B19 MoIr (Pmma), (001) surface, 4.8 Å film
functional: r2SCAN
work function: 5.19 eV

(110) Fe2 Ni1 Pt1 surface (Pmmm), 4.2 Å slab
functional: PBEsol
work function: 5.00 eV

(11-20) C1 Nb1 O1 V1 surface (R3m), 4.6 Å slab
functional: PBEsol
work function: 3.79 eV

(101) La1 Mn2 Si2 surface (I4/mmm), 11.3 Å slab
functional: PBE
work function: 4.55 eV

(100) Si2 Ta1 Ti1 surface (Immm), 8.9 Å slab
functional: r2SCAN
work function: 4.06 eV

Ag2CuSn (P21/m), (100) surface, 4.9 Å film
functional: PBE
work function: 4.31 eV

B1 V1, (001)-oriented film, thickness ≈ 9 Å, Ta substituted for the outermost V
functional: r2SCAN
work function: 3.75 eV

MoSnSi (P3212), (0001) surface, 9.3 Å film
functional: PBEsol
work function: 4.36 eV